Simulation summary

Ag (space group Fm-3m, #225) by PBEsol → density of states within about 0.2 eV of the Fermi level 0.263 states/eV per atom, mean Fermi velocity 14.17 10⁵ m/s